| Compound | Space group | System | Functional | Remark | Result |
|---|---|---|---|---|---|
| ZnInGaO$_4$ | R3m, No. 160 | As$_{O}$ center, at the 3a Wyckoff position with 1 Ga + 3 Zn neighbours, average distance 1.98 Å | DFT-r2SCAN | this charge state isn't settled | distance from the As atom to its nearest neighbour, O (charge +5) 1.82 Å; displacement of the As atom from the lattice site (charge +5) 1.70 Å; distance from the As atom to its nearest neighbour, Zn (charge 0) 2.30 Å; displacement of the As atom from the lattice site (charge 0) 0.25 Å; distance from the As atom to its nearest neighbour, Zn (charge -1) 2.26 Å; displacement of the As atom from the lattice site (charge -1) 0.26 Å |
| HfO$_2$ | Pca2$_1$, No. 29 | As$_{i}$ center | DFT-HSE06 | - | distance from the As atom to its nearest neighbour, O (charge +5) 1.79 Å; distance from the As atom to its nearest neighbour, O (charge +3) 1.73 Å; distance from the As atom to its nearest neighbour, O (charge +1) 1.82 Å; distance from the As atom to its nearest neighbour, O (charge -1) 1.86 Å |
| α-TeO2 | P41212 | As on Te's site | DD-RSH-CAM | - | distance from the As atom to its nearest neighbour, O (charge +1) 1.64 Å; displacement of the As atom from the lattice site (charge +1) 0.49 Å; distance from the As atom to its nearest neighbour, O (charge -1) 1.75 Å; displacement of the As atom from the lattice site (charge -1) 0.13 Å |